DFT results

Bi2MgTiO6 (bismuth magnesium titanate) in Cm | HSE | calculated band gap: 3.10 eV
KNaLaNbO5 in P4/nmm | r²SCAN | density: 4.47 g/cm³ | energy above competing phases: -23 meV/atom | cohesive energy: 5.87 eV/atom